Simulation summary

compound & space group & case & functional & remark & result \\
\hline
aqueous species Ru(C3H4N2)2(OH)(H2O)3²⁺ & - & octahedral, doublet, ligand bound by 2 ring N, protonated at ring N ×2; ligand, in any protonation state: imidazole & B3LYP-D4/C-PCM with no outer waters & - & shortest bond length from Ru to the ligand's ring N 2.025 Å; longest bond length from Ru to the ligand's ring N 2.035 Å; bond length from Ru to hydroxide 1.924 Å; shortest bond length from Ru to water 2.131 Å; longest bond length from Ru to water 2.158 Å \\
Cl-terminated Si(100)-(2×1) (one Cl per dimer atom) & - & one impact of a neutral 25 eV Ne atom, along the normal, straight-in line passing 1.91 Å from Si (z = −1.2 Å) and 0.14 Å from Si (z = −2.5 Å), z from the top, slab at 0 K, depth convention positive below the host's highest atom & r2SCAN molecular dynamics & the slab is thin for this impact; one trajectory, not a mean & depth of the projectile (at 0.8 fs) -3.86 Å; depth of the projectile (at 5 fs) -3.21 Å; depth of the projectile (at 9.3 fs) -2.56 Å; depth of the projectile (at 13.5 fs) -1.91 Å; depth of the projectile (at 17.7 fs) -1.26 Å; depth of the projectile (at 21.9 fs) -0.61 Å \\
gaseous Sb(NHMe)3⁺ & - & doublet, cation of: tris(methylamido)antimony & ωB97X-D3(BJ) & - & zero-point energy 4.379 eV \\
4H-SiC & - & Y_C, 4H polytype, C k site, charge state +2, 1 unpaired electron, Y relaxed off-site & HSE06 (partly with r2SCAN force constants) + T-matrix & not checked against measurements; the defect's scattering is probably a little low; a charged defect's resonance can depend on the cell's size; leaves out scattering by the defect's spin or reorientation; from a small supercell, whose images affect the defect strongly & lowest resonant phonon-scattering frequency (sharp or broad, from the scattering phase shifts) 2.8 THz \\
thermal ALD cycle Mo(CO)6 → purge → SiH4 → purge → H2 → purge for Mo5Si3 on the Si-terminated (110) surface of Mo5Si3 & - & doses: 10 Pa for 2 s then 100 Pa for 10 s then 100 Pa for 10 s, with 5 s purges & a mean-field microkinetic model on optB88-vdW//rev-vdW-DF2 (worse than guessing on published processes) & this model missed its lab check; growth from the precursor alone may be false; the model has no sink for the precursor's carbon, so any that stays limits growth; unlimited, CVD-like growth from an endless supply of gas, off the film's composition, with solid SiC favoured & net Mo growth per cycle (300 °C) 0.45 atoms/nm²; net Si growth per cycle (300 °C) 0.90 atoms/nm² \\
SiH2I2 adsorbed on bare In0.5Ga0.5As(110) & - & coverage 0.69 per nm², intact & HSE06-D3//r2SCAN+rVV10 & the same calculation in r2SCAN+rVV10 missed its lab check; the alloy is an ordered stand-in; at best metastable, as a reacted form is lower in r2SCAN+rVV10 & adsorption energy (negative if bound) -1.21 eV \\
rutile TiO2 & - & Ru_Ti, charge +2, spin 1, about C2 symmetry, nucleus: O with 1 Ru at 1.80 Å and 2 Ti at 2.13 Å, 1.8 Å from the atom with the most spin & HSE06 & - & principal ¹⁷O hyperfine value (smallest in size) 3.99 MHz; principal ¹⁷O hyperfine value (middle in size) 8.24 MHz; principal ¹⁷O hyperfine value (largest in size) -26.9 MHz; core-polarization part of the isotropic ¹⁷O hyperfine coupling 9.22 MHz \\
Pca2₁ ZrO2 & - & (011)-oriented film at -2% biaxial strain, lowest unconstrained polarization-switching path found for 32 formula units & r²SCAN & not checked against measurements; the path passes a structure below both polar states & switching barrier 20.8 meV per formula unit \\
pristine (-111) facet of m-HfO2 & - & one impact of a neutral 25 eV He atom, normal incidence, impact line 0.80 Å from an O atom 1.2 Å below the top and 1.59 Å from a Hf atom 1.2 Å below the top, slab at 0 K & r2SCAN molecular dynamics & one trajectory, not a mean & greatest depth of the He (below the host's highest atom, negative above it) 3.48 Å; closest approach of the projectile to any Hf atom 1.18 Å; closest approach of the projectile to any O atom 1.08 Å \\
V_Ga near the interface of SiO2 on the polar faces of GaN & - & 6.0 Å deep in GaN from interface 1, the Ga-polar (0001) face of GaN in contact with SiO2, 4-fold N coordinated & HSE06 & one site in one model; the defect moves or rebonds away from this site; this method missed its lab check & isotropic N-14 hyperfine coupling of the atom with the most spin (charge state +4) 62.6 MHz \\
TaCl5 adsorbed on bare bixbyite In2O3(111) & - & coverage 0.56 per nm², intact & r2SCAN+rVV10 & partly dissociated, with a bond stretched by over 18%; at best metastable, as a reacted form is lower in r2SCAN+rVV10 & deformation energy of the surface 1.06 eV; deformation energy of the adsorbate 2.15 eV; interaction energy of the deformed adsorbate and surface -6.28 eV; nonlocal dispersion term of the adsorption energy -0.59 eV; zero-point energy change on adsorption 0.02 eV; highest harmonic wavenumber of the adsorbate 400 cm-1 \\
Hf(NH2)Cl* → Hf(NH)Cl* + H* step on a HfN(100) slab & - & - & non-spin-polarized r2SCAN+rVV10//rev-vdW-DF2 in VASP & the same calculation in rev-vdW-DF2 missed its lab check; these minima needn't be the lowest & forward barrier from the local minimum just before the transition state 0.824 eV; reverse barrier from the local minimum just after the transition state 1.752 eV \\
hydrogen interstitial (H_i) in amorphous In-Sn oxide with In:Sn = 5:1 & - & avg. of 3 sites, 2 In + 1 Sn around the O of the OH group & HSE06 & a learned potential made the glass; not checked against measurements & lowest single-hop barrier (charge +1, the proton moves to another O) 0.55 eV \\
ZB GaAs & - & Ni_i, charge 0, atom: As with 1 Ni at 2.39 Å and 4 Ga at 2.44 to 2.52 Å, 2.4 Å from the defect & HSE06 ΔSCF on r2SCAN geometries & such values missed their lab check; one k-point can split like atoms by about 0.3 eV & core-level As 3d binding-energy shift (relative to the perfect crystal) -0.08 eV \\
amorphous phase of In-Ga-Zn-O with 1:3:6 cation stoichiometry & - & O atom (bonded to 2 Ga and 1 Zn at 1.83 to 1.95 Å), undefected host, quenched structure no. 5 & LAK on r2SCAN geometries & such values missed their lab check; a learned potential made the glass & quadrupole coupling C_Q of ¹⁷O 4.72 MHz \\
ordered Ga0.25Al0.75P & P-43m, #215 & Nb_Al, alloy with ordered site occupancies & DD-RSH-CAM & - & highest stable charge 2 e; lowest stable charge 0.00 e \\